compound, symmetry, system, functional, theoretical energy gap [eV]
tetragonal KHBr₂, "I4/mcm, tetragonal", shear strain of +4.5% between the [001] and [100] directions, DFT-LDA, 4.0
orthorhombic Ge₂N₂O, "Cmc2₁, orthorhombic", uniaxial strain ε = -1.5% along [100], mBJ, 4.8